First-principles data

Q: What does DFT-HSE06 give for eulytite-type Bi₄Ge₃O₁₂?
A: The computed direct gap Eg^dir is 4.99 eV, the bandgap calculated with spin–orbit coupling (SOC) is 4.47 eV and the computed smallest same-k valence-to-conduction gap with SOC is 4.52 eV.
Experiment gives it a band gap of 4.1 eV (eulytite, 298 K, approximate) and a band gap of 4.1 eV (eulytite, 298 K, approximate value).

Task: estimate the DFT-r2SCAN result for Sc₆Si₂BiSe₃ (space group C2/m, monoclinic).
Answer: reflectivity for light of wavelength 450 nm 39 %, reflectivity for light of wavelength 550 nm 39 %, reflectivity for light of wavelength 633 nm 43 % and reflectivity for light of wavelength 650 nm 44 %

Q: What does DFT-r2SCAN give for TiNb2S4 (space group C2/m)?
A: The atomic volume is 17.6 Å3/atom.

Task: estimate the r²SCAN+rVV10 result for Ta(NH₃)₃F₅ (space group P2₁/c, monoclinic).
Answer: average Bader charge of Ta 3.15 e, average Bader charge of N -1.19 e, average Bader charge of H 0.45 e and average Bader charge of F -0.73 e